Computed values

| crystal | space group | case | method | substitutional energy [eV] |
|---|---|---|---|---|
| PtPd3Al3Ge | R3 | Li substituting for Pd, 1 in 12 | SevenNet-l3i5 (machine-learned potential) | 0.76 |
| Chevrel phase CeMo6S8 | - | Cr-on-Mo substitution (Cr_Mo), sublattice concentration 1/12 | SevenNet-l3i5 (machine-learned potential) | 0.34 |